First-principles data

Calculations on the C1 Si1(0001) surface (P6_3mc) (6H stacking, 30.2 Å asymmetric slab relaxed in (1×1) periodicity, split at a 1.89 Å interlayer spacing, one Si-terminated and one C-terminated surface) with r2SCAN meta-GGA (remark: may depend on the slab's thickness) yield a workfunction (on the side cut with Si outermost) of 5.2 eV and a workfunction (on the side cut with C outermost) of 4.8 eV.
Calculations on cleavage through a sheet of Cd on Mo sites in the (100) plane of Mo (Im-3m) (2.52 Cd per nm² or 1 per 4 primitive cells of the plane, neutral cell, cut between atomic planes 1.58 Å apart, with Cd on the relaxed surface after cleaving) with r2SCAN meta-GGA (remark: r2SCAN probably overstates the clean faces' magnetism) yield a workfunction (of the face with Cd) of 3.9 eV.
With r2SCAN meta-GGA, we obtain for brittle cleavage on a (001) plane containing an interstitial hydrogen layer in Mo1 Si2 (I4/mmm) (C11b structure, 2.44 H per nm² or 1 per 4 primitive cells of the plane, charge-neutral cell, cleaved between atomic planes 1.33 Å apart, Si-terminated on both sides, H at the relaxed surface after cleavage) a workfunction (of the face with H) of 4.5 eV.
Calculations on cleavage through a sheet of Hf on Co sites in the (111) plane of CoSi2 (Fm-3m) (fluorite-type structure, 2.05 Hf per nm² or 1 per 4 primitive cells of the plane, neutral cell, cut between atomic planes 1.53 Å apart, with Si outermost on both sides, with Hf on the relaxed surface after cleaving) with r2SCAN meta-GGA yield a workfunction (of the face with Hf) of 4.6 eV.
Calculations on the (13 11 -1) face of Rh (Fm-3m) (stepped surface with (110) terraces, unreconstructed) with LDA on rescaled PBEsol geometries (remark: not checked against measurements) yield a workfunction of 5.0 eV.
With GGA-PBEsol, we obtain for a 2D triangular Co_15 cluster adsorbed on the (0001) facet of Co (P6_3/mmc) (non-reconstructed, single atomic layer continuing the substrate stacking, 6×6 surface unit cell, B-step terminated (triangular microfacets)) a workfunction of 4.5 eV.
With GGA-PBEsol, we obtain for the Pt(3 5 4) surface (Fm-3m) (stepped surface with (111) terraces, unreconstructed) (remark: not checked against measurements) a workfunction of 5.7 eV. Experiment gives Pt (Fm-3m) a work function of 5.32 eV (effective work function).